Calculated properties

## Nb5TiC3N3 (space group P3m1)
r2SCAN meta-GGA results
E_f: -0.86 eV atom⁻¹

## Zn2SnGeP4 (space group C2), C2 order
r2SCAN meta-GGA results
volume: 21.2 Å³/atom

## NaZnAsO4 (space group I-4)
HSEsol results
remark: doubtful
orientationally averaged effective hole mass (harmonic average): 3.074 m₀

## cubic double perovskite ScPb2TaO6
DD-PBE0 results
calculated minimum direct energy gap: 3.884 eV

## LaCdPS (space group R-3m), on the lattice of LaZnPS
GGA-PBEsol results
average distance from each atom to its closest neighbor: 2.649 Å
average of the 4 shortest interatomic distances from the Cd site: 2.635 Å

## ordered CaS0.5Se0.5 (space group I-42d)
HSE06 hybrid DFT results
calculated electronic band gap: 4.21 eV

## UGa intermetallic (space group Cmmm), started as Cmcm
r2SCAN meta-GGA results
remark: doubtful
E_f: -0.02 eV atom⁻¹

## Au6CdBi intermetallic (space group Pmm2)
AM05 results
remark: doubtful: it includes the strain energy of another functional's geometry
E_f: -0.05 eV atom⁻¹

## Ga6BP6Sb (space group R3m)
r2SCAN meta-GGA results
N(E) within ~0.4 eV of EF: 0.075 states/eV per atom

## Ga4Al3N2As5 (space group R3m)
GGA-PBEsol results
E_f: -0.29 eV atom⁻¹

## Au3CuS2 (gold copper sulfide) (space group I4_1/amd)
LAK results
remark: doubtful: it includes the strain energy of another functional's geometry
E_f: -0.17 eV atom⁻¹

## ordered In0.6Ga0.4As0.4Sb0.6 (space group C2)
optB88-vdW results
remark: doubtful: it includes the strain energy of another functional's geometry
E_f: -0.17 eV atom⁻¹